Computed values

(22-43)[1-100] symmetric tilt grain boundary in hcp Zr by r²SCAN (remark: not checked against measurements; r2SCAN puts another bulk phase lower; may depend on the cell's size; the boundary is a wide layer) → work of separation 3.11 J m⁻²